First-principles data

Q: What does DD-RSH-CAM give for a Pb_B center in h-BN in P6_3/mmc?
A: The d_min(Pb–N), q = -2 is 2.15 Å and the off-center distance of the Pb dopant, charge state -2 is 0.93 Å.

Task: estimate the DD-RSH-CAM result for a Pb_Si center in α-Si3N4 (on the 6c site with 4 N neighbours at a mean 1.74 Å) (remark: this charge state isn't settled).
Answer: d_min(Pb–N), q = +2 2.06 Å, off-center distance of the Pb dopant, charge state +2 1.63 Å, d_min(Pb–N), q = +1 1.99 Å, off-center distance of the Pb dopant, charge state +1 0.25 Å, d_min(Pb–N), q = 0 2.00 Å and off-center distance of the Pb dopant, charge state 0 0.12 Å

Q: What does r²SCAN give for Pb on Al's site in wurtzite AlN in P63mc?
A: The d_min(Pb–N), q = +1 is 2.10 Å, the off-center distance of the Pb dopant, charge state +1 is 0.00 Å, the d_min(Pb–N), q = -1 is 2.26 Å and the off-center distance of the Pb dopant, charge state -1 is 0.12 Å.